Computed values

At the PBE+D3(BJ) level, ZrTiSe4 [P2/m] (+1.5% biaxial strain in the (100) plane) shows a longest Zr bond length in the first coordination shell of 2.674 Å and an out-of-plane strain ε_⊥ for the (100) orientation of -0.743 %. According to DFT (PBEsol), ordered Hf0.5Zr0.25Ti0.25O2 [Cmmm] (+2.4% (010) biaxial strain) has a longest Zr bond length in the first coordination shell of 2.149 Å and an out-of-plane strain ε_⊥ for the (010) orientation of -1.020 %. At the PBE+D3(BJ) level, ZrWS2Te2 [Pm] (uniaxially strained by +0.8% along [010]) shows a longest Zr bond length in the first coordination shell of 2.528 Å and an avg. transverse strain ε_T of -0.167 %. At the DFT (PBE) level, monoclinic ZrO2 [P21/c] (-0.8% biaxial strain in the (100) plane) shows a longest Zr bond length in the first coordination shell of 2.273 Å and an out-of-plane strain ε_⊥ for the (100) orientation of 0.605 %. At the PBE+D3(BJ) level, ZrMo3S8 [Pmm2] (+1.2% biaxial strain in the (010) plane) shows a longest Zr bond length in the first coordination shell of 2.568 Å and an out-of-plane strain ε_⊥ for the (010) orientation of -0.418 %. At the r2SCAN meta-GGA level, ZrPbO3 [Amm2] (+1.6% (001) biaxial strain) shows a longest Zr bond length in the first coordination shell of 2.212 Å and an out-of-plane strain ε_⊥ for the (001) orientation of -1.435 %. According to r2SCAN meta-GGA, ordered Zr0.25Ti0.75Si0.5Ge0.5 [Pm] (+1.6% (010) biaxial strain) has a longest Zr bond length in the first coordination shell of 3.038 Å and an out-of-plane strain ε_⊥ for the (010) orientation of -1.079 %. According to DFT (PBEsol), ordered Hf0.75Zr0.25O2 [Pmm2] (+2.25% (100) biaxial strain) has a longest Zr bond length in the first coordination shell of 2.088 Å and an out-of-plane strain ε_⊥ for the (100) orientation of -1.706 %. According to DFT (PBEsol), ZrGe2 [Cmcm] (uniaxially strained by +3.6% along [100]) has a longest Zr bond length in the first coordination shell of 3.124 Å and an avg. transverse strain ε_T of -1.010 %. At the DFT (PBEsol) level, ordered Ba0.5Sr0.5ZrO3 [Amm2] shows a longest Zr bond length in the first coordination shell of 2.106 Å. At the DFT (PBEsol) level, ordered Hf0.5Zr0.5O2 [Pmmn] (uniaxially strained by -0.8% along [100]) shows a longest Zr bond length in the first coordination shell of 2.076 Å and an avg. transverse strain ε_T of 0.277 %. According to DFT (PBE), ZrSi2N4 [Pm] (uniaxially strained by -1.2% along [010]) has a longest Zr bond length in the first coordination shell of 2.122 Å and an avg. transverse strain ε_T of 0.229 %. At the r2SCAN meta-GGA level, ordered Hf1.5Zr0.5N [Amm2] (P = 5 GPa) shows a longest Zr bond length in the first coordination shell of 2.263 Å and a ΔV/V of -2.337 %. According to r2SCAN meta-GGA, ordered Hf0.25Zr0.25Ti0.5O2 [Cmm2] (uniaxially strained by +1% along [100]) has a longest Zr bond length in the first coordination shell of 2.103 Å and an avg. transverse strain ε_T of -0.120 %. At the DFT (PBEsol) level, TiTaZr2Si4 [Pm] (uniaxially strained by +1% along [100]) shows a longest Zr bond length in the first coordination shell of 2.922 Å and an avg. transverse strain ε_T of -0.240 %. At the DFT (PBEsol) level, ordered Zr0.25Ti0.75O2 [C222] (uniaxially strained by +1.5% along [001]) shows a longest Zr bond length in the first coordination shell of 2.107 Å and an avg. transverse strain ε_T of -0.637 %. At the DFT (PBE) level, ZrCS [C2/m] (-1% biaxial strain in the (001) plane) shows a longest Zr bond length in the first coordination shell of 2.725 Å and an out-of-plane strain ε_⊥ for the (001) orientation of 0.688 %. At the DFT (PBE) level, HfZr3O8 [Pmm2] (+1% biaxial strain in the (001) plane) shows a longest Zr bond length in the first coordination shell of 2.092 Å and an out-of-plane strain ε_⊥ for the (001) orientation of -0.406 %. At the DFT (PBEsol) level, ZrNiSi2 [Pmn21] (+0.5% biaxial strain in the (001) plane) shows a longest Zr bond length in the first coordination shell of 3.391 Å and an out-of-plane strain ε_⊥ for the (001) orientation of -0.395 %. According to DFT (PBE), ordered Co2Hf0.5Zr0.5Si2 [Cmmm] (P = 2.5 GPa) has a longest Zr bond length in the first coordination shell of 3.043 Å and a ΔV/V of -1.281 %. According to r2SCAN+D3(BJ), ordered Hf0.25Zr0.5Ti0.25Se2 [P2/m] (+1% (100) biaxial strain) has a longest Zr bond length in the first coordination shell of 2.705 Å and an out-of-plane strain ε_⊥ for the (100) orientation of -0.483 %. According to DFT (PBEsol), Zr2NiZnAl2 [C2/m] (-1% biaxial strain in the (001) plane) has a longest Zr bond length in the first coordination shell of 3.405 Å and an out-of-plane strain ε_⊥ for the (001) orientation of 0.991 %. At the DFT (PBEsol) level, ordered Hf0.25Zr0.25Ti0.5N [Pmmm] (-0.8% (010) biaxial strain) shows a longest Zr bond length in the first coordination shell of 2.199 Å and an out-of-plane strain ε_⊥ for the (010) orientation of 0.352 %. According to DFT (PBE), HfZr3S8 [P1] (-2.4% uniaxial strain along [100]) has a longest Zr bond length in the first coordination shell of 2.706 Å and an avg. transverse strain ε_T of 0.488 %.